With r²SCAN, we obtain for CrMnSb [#131] a volumetric mass density of 5.83 g cm⁻³, a decomposition energy (negative if stable) of 147 meV/atom and a cohesive energy per atom of 3.10 eV per atom.